Simulation summary

VASP (PBE) predicts that Sn dissolved in Cu at 380°C under −0.8 GPa (remark: positive pressure is hydrostatic tension) has a binding energy of the solute–vacancy pair of 0.403 eV, an impurity–vacancy exchange barrier of 0.373 eV, a diffusion activation energy Q$_{solute}$ of 1.55 eV and a decimal logarithm of the solute diffusion coefficient in square centimetres per second of -14.02.

hybrid DFT (HSE06) gives CaHgO$_{2}$ in P6$_{3}$/mmc, hexagonal a calculated electronic band gap of 3.8 eV.

DFT (r2SCAN) predicts that the (103) surface of SrNi2B2 in I4/mmm (no spin) has a vacuum work function of 3.5 eV.

hybrid DFT (HSE06) predicts that HfP$_{2}$S$_{6}$ in Fdd2, orthorhombic has a calculated electronic band gap of 3.1 eV.

HSE06 with charge correction, and PBE+U band edges corrected to HSE06 predicts that Mg in Al5Ga31N36 has a defect energy level relative to the valence band maximum of 0.4066 eV and an E$_{PL}$ of 2.86 eV.

HSE06 defect energies in mass action predicts that the 4H polytype of SiC containing 10^18.25 Al dopant atoms/cm³ after 1300 °C growth in a 10^−1 bar hydrogen ambient with anion share 1 followed by annealing at 1200 °C (remark: hydrogen from H2 or its compound with the anion, whichever gives it the lower chemical potential) has a log10 of the free hole concentration p in cm⁻³ of 17.23, a log10(compensating charge concentration [cm^-3]) of 12.58 and a supersaturation of the dopant of -0.344 eV.

PET-MAD, by classical dynamics gives RbBaF$_{3}$ in Pnma, orthorhombic (element: F, temperature: 800, vacancies: 0) (remark: an upper limit) a log10 of the F tracer diffusivity (or its upper bound) at 800 K in the defect-free crystal from universal MLIP molecular dynamics of -5.82 cm²/s and a log₁₀ σ$_{ion}$ of F (value or upper limit, 800 K, perfect crystal, uMLIP-MD) of -0.92 S/cm.

HSE06+D3 gives InOBr in Pmmn, orthorhombic a volume per atom of 21 Å³ per atom.